The reaction O-H* + acetone → O-(acetone·H)* on a-Al2O3 (7.2 OH/nm²) (1.11 nm² cell) was studied in rev-vdW-DF2//r²SCAN+rVV10 (remark: r2SCAN+rVV10 missed its lab check on barriers; includes a surface proton's move; one patch of a glass that a learned potential made; the slab has a lower form), where its activation barrier (from the adsorbed state) equals 1.11 eV.

Within rev-vdW-DF2, the NH2* adlayer on Si-terminated ZrSi2(021) (cell axes c < a < b) (0.92 nm² cell) (remark: not checked against measurements; the surface itself rearranges; at best metastable in rev-vdW-DF2; may be far too high, as forms that rebuild the surface were set aside) is found to have a mean formation energy per adsorbate (15.3 per nm², against NH3(g) and H2(g)) of -0.20 eV.

Within rev-vdW-DF2//r²SCAN+rVV10, the reaction O-Zr(NMe2)3* + NH3 → O-Zr(NH2)(NMe2)2* + HNMe2 (co-reactant's ligand exchange; following O-H* + Zr(NMe2)4 → O-Zr(NMe2)3* + HNMe2; the grafted Zr is bonded to one O and one OH of the surface) on SiO2(101) surface (α-cristobalite) bearing 4.9 OH/nm² as single silanols (1.63 nm² cell) (remark: not checked against measurements) is found to have an adsorption energy before reaction (negative if bound) of -0.63 eV and a reaction energy (from the separated reactants to the separated products, at the best site found) of -0.02 eV.

A silicon substitutional on fluorine in CaF2 (calcium fluoride) (space group Fm-3m, cubic) was studied in HSE06, where its zero phonon line (hole capture at charge +2) equals 5.44 eV, its relaxation energy (hole capture at charge +2) equals 2.87 eV, its mean phonon energy (hole capture at charge +2) equals 35 meV, its lower bound on the Huang Rhys factor (hole capture at charge +2) equals 83.1, its classical barrier to nonradiative capture (hole capture at charge +2) equals 0.57 eV and its emission peak if radiative (hole capture at charge +2) equals 2.56 eV.